Task: estimate the PBE0 result for Mg6SSe2Te3 (Pm, no. 6) ((100)-plane biaxial strain: +2.4%).
Answer: calculated band gap 3.49 eV

Task: estimate the hybrid DFT (HSE06) result for Sn4NiCu (P4/mmm, no. 123).
Answer: calculated band gap 0.00 eV

Task: estimate the BEEF-vdW result for Al2InNAs2 (P3m1, no. 156).
Answer: calculated band gap 0.00 eV

Task: estimate the rVV10 result for Al4Te3SeAt4 (P1, no. 1).
Answer: calculated band gap 0.95 eV

Q: What does rev-vdW-DF2 give for AuAsS2 (Pm, no. 6) (lattice fixed to that of AuPS2)?
A: The calculated band gap is 0.00 eV.

Task: estimate the DFT (PBEsol) result for Al3PSb2 (I-4m2).
Answer: calculated band gap 0.79 eV

Q: What does DFT (r2SCAN) give for Pd2Pt (P-3m1, no. 164) ((0001)-plane biaxial strain: +3%)?
A: The calculated band gap is 0.00 eV.

Task: estimate the r2SCAN+SOC result for AlZnLu (Imma, no. 74) (lattice fixed to that of LaZnAl).
Answer: calculated band gap 0.00 eV

Task: estimate the hybrid DFT (HSE06) result for TaCu3Se2Te2 (Cmm2, no. 35).
Answer: calculated band gap 1.90 eV

Task: estimate the DFT (r2SCAN) result for TlKO2 (R-3m, no. 166).
Answer: calculated band gap 1.30 eV

Task: estimate the r2SCAN+SOC result for Sn2MgPb2S5 (R-3m, no. 166) (lattice fixed to that of Pb2CdSn2S5) (remark: doubtful: the gap is so narrow that the bands may be crossed or inverted).
Answer: calculated band gap 0.06 eV

Task: estimate the hybrid DFT (HSE06) result for PtTi2S2Se4 (P3m1, no. 156) (lattice fixed to that of Sn2PtS2Se4) (remark: doubtful).
Answer: calculated band gap 0.27 eV